Computed values

* tetragonal lithium iron chromium fluoride (LiFeCrF₆) in P4₂nm, tetragonal: r2SCAN+U current spin polarization along the optimal direction 0.0 %, maximum altermagnetic splitting ΔE_max 0.00 eV, average altermagnetic (AM) splitting of opposite-spin bands 0.000 eV, energy gain of the most stable altermagnetic configuration over the lowest non-altermagnetic one -0.1 meV per magnetic atom
* tetragonal cesium gold oxide (CsAuO) in I4/mmm, tetragonal: r2SCAN with spin-orbit coupling r2SCAN spin splitting at the valence band maximum 0.000 meV, Rashba parameter at the VBM (r2SCAN) 0.00 eV Å, r²SCAN spin-splitting energy ΔE at the CBM 0.000 meV, r²SCAN conduction-band-edge Rashba constant 0.00 eV Å, valley splitting at the valence band maximum (r2SCAN) 0.000 meV
* Na3AsS3 in Pm-3m: r2SCAN+rVV10 enthalpy of formation -0.76 eV/atom
* TiTc2Ga in Fm-3m: r²SCAN mass per unit volume 9.06 g cm⁻³, signed distance to the hull of all other phases (positive above) 189 meV atom⁻¹, atomisation energy per atom 5.32 eV/atom, N(EF) 1.12 per eV per atom
* cubic intermetallic Lu₆Ni₉Zn₁₄ in Fm3̄m, cubic: r²SCAN mass per unit volume 9.61 g cm⁻³, signed distance to the hull of all other phases (positive above) 23 meV atom⁻¹, atomisation energy per atom 3.44 eV/atom, N(EF) 0.51 per eV per atom
* cubic intermetallic Zr₂RuCd(100) slab in Fm3̄m, cubic: r²SCAN workfunction 3.61 eV
* tetragonal cesium palladium iodide (Cs₂PdI₅) in P4/mmm, tetragonal: r2SCAN+rVV10 total magnetic moment per atom 0.00 Bohr magnetons per atom
* Mg2NiReO6 in R3: r2SCAN+U+rVV10 mass per unit volume 6.31 g cm⁻³